First-principles data

GaSb (gallium antimonide) (space group F-43m, no. 216), Zn_i at the 30° Ga-core Shockley partial, Burgers vector 1/6⟨112⟩, line along ⟨110⟩, glide plane (111), core structure: glide set, with its core atoms paired along the line, one defect per 17.3 Å of line; r²SCAN; dNN(Zn), bulk, q = 0: 2.57 Å; Lowdin charge of Zn, bulk defect in charge state 0: 1.18 e; bulk defect relaxation volume (q = 0): 15.6 Å³